DFT results

Crystal; Space group; Theory; Result
Mn2PtZn; F-43m; r2SCAN meta-GGA; "density of states at the Fermi level with spin-orbit coupling 0.57 per eV per atom; E_coh (SOC) 3.70 eV per atom"
CuPt₄Nb₅; #123; r2SCAN meta-GGA; "density of states at the Fermi level with spin-orbit coupling 0.61 per eV per atom; E_coh (SOC) 6.16 eV per atom"
NiAu4Zn5; P4/mmm; r2SCAN meta-GGA; density of states at the Fermi level with spin-orbit coupling 0.30 per eV per atom
CuIrCaSi₂; #119; r2SCAN meta-GGA; "density of states at the Fermi level with spin-orbit coupling 0.40 per eV per atom; E_coh (SOC) 4.99 eV per atom"
Pd₃IrSr₂Sb₄; #115; r2SCAN meta-GGA; density of states at the Fermi level with spin-orbit coupling 0.54 per eV per atom
BiAu₂Pd₉; #123; r2SCAN meta-GGA; density of states at the Fermi level with spin-orbit coupling 0.76 per eV per atom
Mn₂Tl₃LiCl₉; #164; r2SCAN+U; density of states at the Fermi level with spin-orbit coupling 0.14 per eV per atom
Ti8IrSn2; Immm; r2SCAN meta-GGA; density of states at the Fermi level with spin-orbit coupling 0.84 per eV per atom
U3MnSb5; P63/mcm; r2SCAN meta-GGA; density of states at the Fermi level with spin-orbit coupling 0.64 per eV per atom
BiLa₄PSe₂; #10; r2SCAN+rVV10; density of states at the Fermi level with spin-orbit coupling 0.43 per eV per atom
Ir₅Cr; #65; r2SCAN meta-GGA; "density of states at the Fermi level with spin-orbit coupling 0.74 per eV per atom; E_coh (SOC) 6.07 eV per atom"
CuAu6Zn5; Cmmm; r2SCAN meta-GGA; density of states at the Fermi level with spin-orbit coupling 0.24 per eV per atom
SnV₄Ta₃; #123; r2SCAN meta-GGA; density of states at the Fermi level with spin-orbit coupling 0.63 per eV per atom
Al₄PtSc₅; #123; r2SCAN meta-GGA; "density of states at the Fermi level with spin-orbit coupling 0.38 per eV per atom; E_coh (SOC) 4.60 eV per atom"
Sn₃Se; #25; r2SCAN+rVV10; density of states at the Fermi level with spin-orbit coupling 0.36 per eV per atom
GaPd₂SrSb; #129; r2SCAN meta-GGA; density of states at the Fermi level with spin-orbit coupling 0.59 per eV per atom
RuCoYb₂O₆; #2; r2SCAN+U; density of states at the Fermi level with spin-orbit coupling 0.96 per eV per atom
Au₈CuSi₂; #71; r2SCAN meta-GGA; density of states at the Fermi level with spin-orbit coupling 0.29 per eV per atom
Y3IrIn5; P-62m; r2SCAN meta-GGA; density of states at the Fermi level with spin-orbit coupling 0.34 per eV per atom
Ba6RhAg2Au; P21/c; r2SCAN meta-GGA; density of states at the Fermi level with spin-orbit coupling 0.67 per eV per atom
In₂Pt₉Hf; #123; r2SCAN meta-GGA; density of states at the Fermi level with spin-orbit coupling 0.53 per eV per atom
Sc2Ir; Pnma; r2SCAN meta-GGA; "density of states at the Fermi level with spin-orbit coupling 1.02 per eV per atom; E_coh (SOC) 5.63 eV per atom"
AuPd₅V₂; #55; r2SCAN meta-GGA; density of states at the Fermi level with spin-orbit coupling 0.66 per eV per atom
Ga₃Au₂Ba; #191; r2SCAN meta-GGA; density of states at the Fermi level with spin-orbit coupling 0.37 per eV per atom